First-principles data

## Ge(001)-2x1:Cl, reaction GeH2(g) + Cl* → GeH2Cl* (insertion in a surface bond) at a surface Ge atom, in-plane supercell area 2.56 nm²
r2SCAN+rVV10 results
Ge-Ge bond length of the newly formed bond in the product: 2.45 angstrom
product-state bond length of the newly formed Ge–Cl bond: 2.14 angstrom

## Si(001)-(2×1) with all other surface sites capped by H, reaction GeH2(g) → GeH2* (addition to dangling bonds; the Ge atom bridges the two sites) at the two atoms of one dimer (bare Ge and bare Ge), in-plane supercell area 2.36 nm²
r2SCAN+rVV10 results
Ge–Ge interatomic distance in the product geometry, shorter of the two new bonds: 2.41 angstrom
larger of the two new Ge–Ge bond distances in the product structure: 2.41 angstrom